Ga4SiGeTe2 in I-4 / hybrid DFT (HSE06) (remark: doubtful: it includes the strain energy of another functional's geometry) / enthalpy of mixing ΔH$_{mix}$ from the I$\bar{4}$2d end members Ga$_{2}$SiTe and Ga$_{2}$GeTe 0.433 meV atom⁻¹